{"compound": "NiGaCrO4", "space_group": "P4122, No. 91", "method": "r2SCAN", "density [g/cm³]": 5.77, "ΔE vs. competing phases [meV atom⁻¹]": -26, "cohesive energy per atom [eV per atom]": 5.19}
{"compound": "AsSe2S", "space_group": "P1", "method": "r2SCAN", "density [g/cm³]": 3.54, "ΔE vs. competing phases [meV atom⁻¹]": 43, "cohesive energy per atom [eV per atom]": 2.77}
{"compound": "V2Ru", "space_group": "I4/mmm, No. 139", "method": "r2SCAN", "density [g/cm³]": 8.52, "ΔE vs. competing phases [meV atom⁻¹]": -10, "cohesive energy per atom [eV per atom]": 5.59, "density of states at the Fermi energy [per eV per atom]": 0.67}
{"compound": "SnGe3", "space_group": "P-4m2, No. 115", "method": "r2SCAN", "density [g/cm³]": 5.42, "ΔE vs. competing phases [meV atom⁻¹]": 48, "cohesive energy per atom [eV per atom]": 3.68, "density of states at the Fermi energy [per eV per atom]": 0.02}